DFT results

1. ZrHfO4 (Cmmm), (100)-oriented surface, 10.2 Å slab: MACE-MPA-0 (machine-learned potential) surface energy 0.96 J m⁻²